Computed values

Crystal, Case, Theory, Remark, "EB(Ti 2p3/2) (EF = 0, calibrated to one experimental line) [eV]"
clean (100)-oriented TiN surface, "surface Ti atom (bonded to 5 N, and to N of the adsorbate; level with the adsorbate-free surface's top heavy atom; one of 2 alike) beside the adsorbed product of the step HfCp(NMe2)3 → Hf(C5H5)(NMe2)2* + NMe2*, coverage 0.86 per nm²", r2SCAN ΔSCF on r2SCAN+rVV10 geometries, "its lab check passed, but had no case like this; the program warned about the relaxation's electronic state; its calibration, in a metal, may not carry over; the product may have lower forms", 454.73
clean C54-TiSi2(001) slab, "surface Ti atom (bonded to 7 Si, and to Ga of the adsorbate; level with the adsorbate-free surface's top heavy atom) beside reacted GaEt3 (split into C4H10Ga (on Si and Ti) and C2H5 (on Si and Ti)), coverage 0.64 per nm²", PBEsol ΔSCF on r2SCAN+rVV10 geometries, "its lab check passed, but had no case like this; the thin slab distorts; the surface is metastable, as it has a lower form; its calibration, in a metal, may not carry over; other products may be lower", 453.93